Calculated properties

Task: estimate the LAK + Landauer transport result for the L12 Al₃Sc Σ5 (210)[001] symmetric tilt boundary with Zn replacing Al (solute coverage 0.89 atoms/nm²) (remark: the same calculation in r2SCAN missed its lab check on pure metals' clean boundaries; may not be converged).
Answer: specific resistance added to the clean boundary's 0.14 fΩ m², specific resistance 1.70 fΩ m², mean electron reflection probability 49.5 % and Landauer conductance per area 0.2902 ×10¹⁵ S/m²